SnGa2MgN4 (Pm, no. 6), neutral Ga vacancy (V_Ga) (site 2 of 2), supercell of 32 atoms; HSE06; computed largest eigenvalue gap in the neighborhood of the Fermi level: 1.654 eV; computed energy separation between the highest filled and lowest empty states: 1.654 eV; total spin moment ms of the cell: 3 μB; highest spin magnetic moment among all atomic sites: 0.706 μB